Simulation summary

At the r²SCAN level, Hf0.5Zr0.5O2:Cr (Pca2₁, 18.8% cation-site substitution, 4.69% of O sites vacant for charge balance) (fully relaxed, one Hf13Zr13Cr6O61 SQS, uniform shift-across (SA) switching path through Pbcm, O passing through the cation planes) (remark: the same calculation in r2SCAN+rVV10 missed its lab check; an electronic state is unsure; real films switch at far lower fields) shows a theoretical intrinsic coercivity from the steepest slope of the polarization-reversal path, forward of 17.7 MV/cm and an intrinsic coercive field from the maximum slope of the switching path, backward of 25.2 MV/cm.
According to r²SCAN+rVV10, Hf0.25Zr0.75O2:Ca (Pca2₁, 6.25% cation-site substitution, 3.12% of O sites vacant for charge balance) (fully relaxed, one Zr23Hf7Ca2O62 SQS, uniform shift-across (SA) switching path through Pbcm, O passing through the cation planes) (remark: this method missed its lab check; real films switch at far lower fields) has a theoretical intrinsic coercivity from the steepest slope of the polarization-reversal path, forward of 16.8 MV/cm and an intrinsic coercive field from the maximum slope of the switching path, backward of 16.8 MV/cm.
At the r²SCAN+rVV10 level, Sc- and W-codoped o-ZrO2 (Pca2₁), Sc at 6.25% and W at 3.12% of the cation sublattice (zero stress, one Zr29Sc2WO64 SQS supercell, coherent switching path through the t-phase) (remark: this method missed its lab check; real films switch at far lower fields) shows a theoretical intrinsic coercivity from the steepest slope of the polarization-reversal path, forward of 9.4 MV/cm and an intrinsic coercive field from the maximum slope of the switching path, backward of 10.0 MV/cm.
According to r²SCAN+rVV10, polar Pca2₁ ZrO2 with anion-site N at 3.12% and charge-compensating O vacancies at 1.56% of the O sites ((111) film, in-plane strain -2% (biaxial), Zr32O61N2 cell, uniform P → −P path via the tetragonal structure) (remark: this method missed its lab check; real films switch at far lower fields) has a theoretical intrinsic coercivity from the steepest slope of the polarization-reversal path, forward of 7.3 MV/cm and an intrinsic coercive field from the maximum slope of the switching path, backward of 6.3 MV/cm.
According to GGA-PBEsol, yttrium-doped wurtzite AlN (8.33% of cation sites) ((0001) film, -1% biaxial strain, Al44Y4N48 SQS cell, homogeneous polarization switching via the h-BN-like structure) (remark: the same calculation in r2SCAN+rVV10 missed its lab check; real films switch at far lower fields) has a theoretical intrinsic coercivity from the steepest slope of the polarization-reversal path, forward of 36.3 MV/cm and an intrinsic coercive field from the maximum slope of the switching path, backward of 36.3 MV/cm.
According to LDA, Hf0.5Zr0.5O2:Tm (Pca2₁, 6.25% cation-site substitution, 1.56% of O sites vacant for charge balance) (all stresses relaxed to zero, one SQS model Hf15Zr15Tm2O63, homogeneous (not domain-wall) switching with polar and spacer layers swapped) (remark: the same calculation in r2SCAN+rVV10 missed its lab check; real films switch at far lower fields) has a theoretical intrinsic coercivity from the steepest slope of the polarization-reversal path, forward of 9.4 MV/cm and an intrinsic coercive field from the maximum slope of the switching path, backward of 8.6 MV/cm.
At the r²SCAN+rVV10 level, Hf0.75Zr0.25O2:Ca (Pca2₁, 3.12% cation-site substitution, 1.56% of O sites vacant for charge balance) (zero stress, one Hf23Zr8CaO63 SQS supercell, coherent switching path through the t-phase) (remark: this method missed its lab check; real films switch at far lower fields) shows a theoretical intrinsic coercivity from the steepest slope of the polarization-reversal path, forward of 12.7 MV/cm and an intrinsic coercive field from the maximum slope of the switching path, backward of 11.2 MV/cm.
According to LDA, beryllium-doped wurtzite ZnO (8.33% of cation sites) ((0001) film, +3% biaxial strain, Zn44Be4O48 SQS cell, homogeneous polarization switching via the h-BN-like structure) (remark: the same calculation in r2SCAN+rVV10 missed its lab check; real films switch at far lower fields) has a theoretical intrinsic coercivity from the steepest slope of the polarization-reversal path, forward of 19.9 MV/cm and an intrinsic coercive field from the maximum slope of the switching path, backward of 19.7 MV/cm.